DFT results

compound, space group, measured, theory, compression modulus [GPa]
Sc5Ag4Cd, P4/mmm, -, MACE-MPA-0 (machine-learned potential), 70
LaIn2BiTe4, P2/m, -, r²SCAN, 29
MgZrIrAl, F-43m, -, LDA, 160
Hf4AuZnC2, P-6m2, -, MACE-MPA-0 (machine-learned potential), 115
cubic ZrO2, -, "ZrO2 (cubic, Fm-3m): bulk modulus = 239 GPa (film, nanostructure, nanocrystalline, 5-10 nm grains, stabilizer-free, derived from indentation, nanoindentation)", r²SCAN, 258
TiCo2Ga, Fm-3m, -, PET-OMat-S (machine-learned potential), 176
SrAgPb, P-62m, -, PBEsol, 44
Ta2TiSi3C6, P3m1, -, PBEsol, 205
AlPSnS, P3m1, -, LDA, 37
HfCr3Al2C2, P3m1, -, PET-OMat-S (machine-learned potential), 143
chalcopyrite CuGaS2, I-42d, "bulk modulus = 96 GPa (gallite, isothermal, static compression)", PET-OMat-S (machine-learned potential), 75
CsMgIrCl6, P312, -, SevenNet-l3i5+D3(BJ) (machine-learned potential), 24
Zr4C3P, R-3m, -, PBEsol, 206
NaNbO3, Pm-3m, NaNbO3 (Pbcm): bulk modulus = 157.5 GPa (298 K), AFQMC, 207
Pd3IrTe6, Cm, -, MACE-MPA-0 (machine-learned potential), 42
KRuO3, Pm-3m, -, HSE06, 202
Re3Pt12Co, P4/mmm, -, PET-OMat-S (machine-learned potential), 246
Ti4Al3, P6/mmm, -, PBEsol, 122
SrLa4Mg, P4/mmm, -, MACE-MPA-0 (machine-learned potential), 27
Ba4Mg3Cu, P4/mmm, -, PBEsol, 20
Co2AgNi, P4/mmm, -, PBEsol, 190
Pt5AlGe, P4/mmm, -, HSE06, 225
Pd3Pb4, C2/m, -, SevenNet-0 (machine-learned potential), 63
Mn6C, P-31m, -, r²SCAN, 307